{"formula": "Sb adatom on suspended single-layer 1H-MoS2 with a single Nb_Mo substitution", "case": "activated state for permeation through the membrane", "xc": "r²SCAN+rVV10", "absolute out-of-plane displacement from the sheet mid-plane [Å]": 0.85, "atoms-in-molecules (AIM) charge on Sb [e]": 0.79, "Sb magnetic moment (Hirshfeld) [μ_B]": 0.00, "spin moment of the whole cell (N↑ − N↓) [μ_B]": 0, "shortest Sb–S distance d_min [Å]": 2.30, "shortest Sb–Mo distance d_min [Å]": 2.49}
{"formula": "an isolated pair of neutral Ni and As atoms", "case": "lowest electronic state found, head-on collision, by centre-of-mass energy", "xc": "scalar-relativistic r²SCAN", "remark": "not checked against measurements", "minimum interatomic separation R_min in a collision at 1 eV [Å]": 1.648, "minimum interatomic separation R_min in a collision at 3 eV [Å]": 1.570, "minimum interatomic separation R_min in a collision at 10 eV [Å]": 1.419, "minimum interatomic separation R_min in a collision at 30 eV [Å]": 1.223, "minimum interatomic separation R_min in a collision at 100 eV [Å]": 0.992, "minimum interatomic separation R_min in a collision at 300 eV [Å]": 0.785}